First-principles data

CuAu-ordered GaSb0.5As0.5 in P-4m2 | r2SCAN+D4 | calculated band gap 0.3 eV [lab value: GaSb0.5As0.5 (alloy, F-43m): band gap = 0.81 eV]